First-principles data

amorphous indium gallium zinc oxide with an atomic ratio of In:Ga:Zn = 4:2:3, mean spectrum of 8 random O atoms, quenched structure 5, no defects, broadening of 1 eV, energy axis shifted so the ZnO peak matches experiment by r²SCAN with half a core hole (remark: such values missed their lab check; a learned potential made the glass) → oxygen K-edge XAS onset (0.25 Mb cross-section threshold) 531.94 eV, centroid energy of the O K-edge absorption spectrum between 528 and 548 eV 538.78 eV, E_peak (O K-edge XAS, peak 1 of 2) 536.1 eV, O K-edge absorption peak energy (2nd of 2 peaks) 538.6 eV